Within HSE06, a neutral V$_\text{Pt}$ center in Y$_{2}$PtSi$_{3}$ in Fmmm (supercell size: 24 atoms, reference: pure elements) (remark: doubtful: it includes the strain energy of another functional's geometry) is found to have an E$_{form}$ of 3.51 eV.
A neutral V$_\text{S}$ center (site 1 of 3) in RbTlS$_{5}$ in Cm (supercell size: 28 atoms, reference: pure elements) was studied in PBEsol, where its E$_{form}$ equals 0.29 eV.
Within MACE-MPA-0 (machine-learned potential), a neutral N$_\text{i}$ center in Mg$_{2}$RhIn$_{3}$ in Pmma (supercell size: 24 atoms, reference: pure elements) is found to have an E$_{form}$ of 1.13 eV.
Within SevenNet-0 (machine-learned potential), a neutral V$_\text{Ru}$ center in Hf$_{2}$RuGe$_{2}$ in P4/mbm (supercell size: 30 atoms, reference: pure elements) is found to have an E$_{form}$ of 1.27 eV.
Within r2SCAN, a neutral V$_\text{Hf}$ center in Ca$_{2}$HfIr$_{3}$ in P6$_{3}$/mmc (supercell size: 36 atoms, reference: pure elements) is found to have an E$_{form}$ of 3.59 eV.
Within PET-MAD-S 1.6 (machine-learned potential), a neutral Zn vacancy (5-fold site) in Ba2MgZn3Al4 in P-4m2 (30-atom cell, from the pure elements) is found to have an E$_{form}$ of 1.26 eV.
Within PBEsol, a neutral V$_\text{N}$ center (site 1 of 2) in Zr$_{8}$Al$_{2}$C$_{3}$N$_{3}$ in P-3m1 (supercell size: 48 atoms, reference: pure elements) is found to have an E$_{form}$ of 3.49 eV.
Within LDA, a neutral V$_\text{S}$ center (site 2 of 4) in ordered Ga$_{0.625}$Al$_{0.375}$Se$_{0.5}$S$_{0.5}$ in P3m1 (supercell size: 48 atoms, reference: pure elements) (remark: doubtful: it includes the strain energy of another functional's geometry) is found to have an E$_{form}$ of 3.34 eV.
A neutral V$_\text{In}$ center (site 2 of 2) in CdIn$_{2}$Se$_{4}$ in I-42m (supercell size: 28 atoms, reference: pure elements) was studied in SCAN+rVV10 (remark: doubtful: it includes the strain energy of another functional's geometry), where its E$_{form}$ equals 4.09 eV.
Within r2SCAN, a neutral Si vacancy (site 1 of 3) in Ge4Si3 in I-4m2 (70-atom cell, Si-rich) (remark: doubtful) is found to have an E$_{form}$ of 3.53 eV.
A neutral Al$_\text{Cr}$ center in TiCrAlC in P-6m2 (supercell size: 32 atoms, reference: pure elements) was studied in PBEsol (remark: doubtful: the cells may be in different spin or electronic states, so their differences needn't come from the stated change), where its E$_{form}$ equals 0.92 eV.
Within HSE06, a neutral Nb$_\text{Hf}$ center in HfNbMo$_{2}$N$_{4}$ in P3m1 (supercell size: 32 atoms, reference: pure elements) (remark: doubtful: it includes the strain energy of another functional's geometry) is found to have an E$_{form}$ of 0.44 eV.
Within r2SCAN, a neutral V$_\text{O}$ center (site 2 of 2) in La$_{2}$IrRhP$_{2}$O$_{2}$ in P-4m2 (supercell size: 32 atoms, reference: pure elements) is found to have an E$_{form}$ of 5.67 eV.
A neutral Co$_\text{Ni}$ center in Co$_{2}$PtNiAl$_{4}$ in R-3m (supercell size: 32 atoms, reference: pure elements) was studied in r2SCAN, where its E$_{form}$ equals 0.28 eV.
A neutral V$_\text{K}$ center (site 2 of 2) in K$_{3}$InCl$_{6}$ in R-3 (supercell size: 30 atoms, reference: pure elements) was studied in PBEsol, where its E$_{form}$ equals 5.38 eV.
A neutral S vacancy (next to 4 Cd) in Cd3Zn3S2Se4 in P3m1 (48-atom cell, from the pure elements) was studied in r2SCAN, where its E$_{form}$ equals 3.00 eV.
Within r2SCAN+SOC, a neutral Ge vacancy in ScRu2Ge2 in I4/mmm (25-atom cell, from the pure elements) (remark: doubtful: the cell, or its vacuum, may be too small for this result) is found to have an E$_{form}$ of 2.66 eV.
A neutral Zr vacancy (site 3 of 4) in HfZr5N3 in Cmmm (36-atom cell, from the pure elements) was studied in r2SCAN, where its E$_{form}$ equals 4.09 eV.
A neutral Ti vacancy in TiRh4Al5 in P4/mmm (40-atom cell, from the pure elements) was studied in r2SCAN, where its E$_{form}$ equals 2.22 eV.
Within SevenNet-0 (machine-learned potential), a neutral V$_\text{Rh}$ center (8-fold site) in Mg$_{4}$Rh$_{3}$Ni in R-3m (supercell size: 32 atoms, reference: pure elements) is found to have an E$_{form}$ of 1.10 eV.
A neutral V$_\text{Ca}$ center in ordered Sr$_{0.5}$Ca$_{0.5}$CuP in P-3m1 (supercell size: 24 atoms, reference: pure elements) was studied in AM05 (remark: doubtful: it includes the strain energy of another functional's geometry), where its E$_{form}$ equals 3.60 eV.
A neutral Se$_\text{S}$ center (site 1 of 2) in Zn$_{6}$S$_{5}$Se in P31m (supercell size: 36 atoms, reference: pure elements) was studied in HSE06 (remark: doubtful: it includes the strain energy of another functional's geometry), where its E$_{form}$ equals 0.29 eV.
Within LDA, a neutral V$_\text{In}$ center (site 5 of 7) in ordered In$_{0.875}$Ga$_{0.125}$Se$_{0.75}$S$_{0.25}$ in P1 (supercell size: 32 atoms, reference: pure elements) (remark: doubtful: it includes the strain energy of another functional's geometry) is found to have an E$_{form}$ of 2.32 eV.
Within r2SCAN, a neutral V-on-Li antisite in LiVN2 in I-42d (40-atom cell, from the pure elements) is found to have an E$_{form}$ of 0.22 eV.
Within HSE06, a neutral In$_\text{Ti}$ center (next to 4 Sn and 8 Ti) in Ti$_{5}$In$_{2}$Sn in I4/mmm (supercell size: 40 atoms, reference: pure elements) (remark: doubtful: it includes the strain energy of another functional's geometry) is found to have an E$_{form}$ of 0.31 eV.
A neutral V$_\text{Cd}$ center in CsK$_{2}$CdF$_{5}$ in Immm (supercell size: 36 atoms, reference: pure elements) was studied in r2SCAN, where its E$_{form}$ equals 8.39 eV.
A neutral N interstitial in Hf8CN7 in P2/m (32-atom cell, from the pure elements) was studied in r2SCAN-L (remark: doubtful: it includes the strain energy of another functional's geometry), where its E$_{form}$ equals 2.23 eV.
Within AM05, a neutral Rb vacancy in CsRbH2 in Cmmm (under +1.2% of biaxial strain in the (110) plane, 32-atom cell, from the pure elements) is found to have an E$_{form}$ of 1.86 eV.
Within SevenNet-l3i5 (machine-learned potential), a neutral V$_\text{W}$ center (site 2 of 3) in ordered W$_{0.75}$Mo$_{0.25}$Se$_{0.25}$Te$_{1.75}$ in P3m1 (supercell size: 36 atoms, reference: pure elements) (remark: doubtful: it includes the strain energy of another functional's geometry) is found to have an E$_{form}$ of 1.17 eV.
Within MACE-MPA-0+D3(BJ) (machine-learned potential), a neutral Te$_\text{Se}$ center in GeSeTe in C2 (supercell size: 36 atoms, reference: pure elements) is found to have an E$_{form}$ of 0.48 eV.
Within r2SCAN, a neutral Sn vacancy (8-fold site) in HfSn2SiO8 in I-4m2 (48-atom cell, from the pure elements) is found to have an E$_{form}$ of 11.95 eV.
A neutral Pd vacancy (site 2 of 4) in Mg2HfPd9 in P4/mmm (48-atom cell, from the pure elements) was studied in PET-MAD-S 1.6 (machine-learned potential), where its E$_{form}$ equals 1.40 eV.